According to DFT (r2SCAN), the (201) surface of Mn4Ga3Ge in P4/mmm has a vacuum work function of 4.46 eV.
At the r²SCAN+U level, GeV2O6 in P42/mnm shows a total magnetic moment per atom of 0.00 μB per atom.
At the DFT (r2SCAN) level, NiCo3Y6 in Pmn21 shows a formation energy per atom of -0.09 eV atom⁻¹.
At the r²SCAN+rVV10 level, BeMgS2 in P41212 shows a total magnetic moment per atom of 0.00 μB per atom.
At the DFT (r2SCAN) level, Zr2BO8P in I-4 shows a V/N of 9.2 Å^3/atom.
According to DFT (r2SCAN), Ta6Co7 in R-3m has a V/N of 13.5 Å^3/atom.
According to DFT (r2SCAN), CuTa4C in P2/m has a ρ_calc of 14.83 g cm⁻³, a ΔE vs. competing phases of 64 meV per atom, a cohesive energy per atom of 7.51 eV atom⁻¹ and a density of states at the Fermi level of 0.61 per eV per atom.
At the DFT (r2SCAN) level, NbP2 in C2/m shows a compression modulus of 160 GPa.